First-principles data

At the LDA level, LaGaSe2 in Pmc21 shows a formation energy of -1.42 eV per atom.